{"compound": "bare monoclinic ZrO2(-111)", "system": "F atom (bonded to 2 Zr of the surface) of reacted hexafluorobutadiene (split into C4F4 (on O and Zr) and 2 × F (on Zr)), coverage 0.75 per nm²", "method": "r²SCAN ΔSCF on r²SCAN+rVV10 geometries", "remark": "its lab check passed, but had no case like this; other products may be lower", "F 1s XPS peak position on a binding-energy scale zeroed at the adsorbate-free surface's vacuum level and calibrated with one measured line [eV]": 689.03}